Ag$_6$Au$_5$Ga (Immm) was studied in r2SCAN, where its occupation n_4d per Ag atom equals 9.9, its silver 4d band centre (filled states only, Fermi level at zero) equals -4.78 eV, its occupation n_5d per Au atom equals 9.8, its gold 5d band centre (filled states only, Fermi level at zero) equals -4.44 eV, its occupation n_4s per Ga atom equals 1.5 and its gallium 4s band centre (filled states only, Fermi level at zero) equals -6.41 eV. Within r2SCAN+rVV10, Fr$_2$P$_3$ (Fmmm) is found to have an occupation n_3p per P atom of 3.8 and an occupied P 3p band center relative to the valence band maximum of -3.37 eV.